Calculated properties

According to GFN1-xTB (tight binding), ordered Sn0.25Ge0.75 (space group R3m, #160) has an average volume per atom of 26.3 Å³ per atom.
According to DFT-PBEsol, CsGaCl3 (space group Pm-3m, #221) (started as Pm-3m) has a ΔE_f of -1.47 eV atom⁻¹.
According to DFT (r2SCAN), HfGeS4 (space group I41/a, #88) has a mass per unit volume of 5.452 g/cm^3, a mean NN distance of 2.309 Å, a unit-cell parameter a of 5.920 Å, a lattice parameter c of 13.19 Å and an average S-site bond length (first coordination sphere) of 2.256 Å.
At the DFT (r2SCAN) level, Sr3HfTiMnO9 (space group P3m1, #156) shows a ΔE_f of -3.29 eV atom⁻¹.